Al/Cu-terminated η2-CuAl(001) slab (axes b < c < a) with adsorbed NH3, 1.23 nm² cell; RPBE//rev-vdW-DF2 (remark: not checked against measurements); average adsorption energy per adsorbate at a coverage of 0.8 nm⁻² (negative if bound): -0.74 eV; average adsorption energy per adsorbate at a coverage of 4.1 nm⁻² (negative if bound): -0.50 eV; average adsorption energy per adsorbate at a coverage of 5.7 nm⁻² (negative if bound): -0.31 eV; average adsorption energy per adsorbate at a coverage of 6.5 nm⁻² (negative if bound): -0.22 eV
adlayer of dmbd on Al/Ru-terminated RuAl(110), 1.01 nm² cell, dmbd: 2,3-dimethylbutadiene; RPBE//rev-vdW-DF2 (remark: not checked against measurements; a forced packing, past saturation); average adsorption energy per adsorbate at a coverage of 3.9 nm⁻² (negative if bound): 1.10 eV
adlayer of NO on the Al-terminated (10-11) surface of Ni2Al3, 1.21 nm² cell; rev-vdW-DF2 (remark: not checked against measurements; at best metastable in rev-vdW-DF2; lies above a mixture of thinner and denser layers in rev-vdW-DF2); average adsorption energy per adsorbate at a coverage of 8.3 nm⁻² (negative if bound): -3.66 eV